DFT results

formula; space group; case; theory; E_vac − E_F [eV]
Zr2Ni2Sn intermetallic; P42/mnm, No. 136; (100) surface plane, 14.0 Å film; vdW-DF; 3.22
Mg4Zr5 intermetallic; I4/mmm, No. 139; (100) surface plane, 14.1 Å film; HSE; 3.26